Computed values

[rSCAN] triclinic ordered Cs2SeTe0.5S1.5 (space group #1) (remark: doubtful: it includes the strain energy of another functional's geometry): mixing energy relative to Cs2SeS2 and Cs2SeTe2 in the Cmc21 structure = 14.77 meV/atom
[DFT (LDA)] monoclinic Cs2SSeTe (space group #9) (remark: doubtful: it includes the strain energy of another functional's geometry): mixing energy relative to Cs2SeS2 and Cs2SeTe2 in the Cmc21 structure = 21.93 meV/atom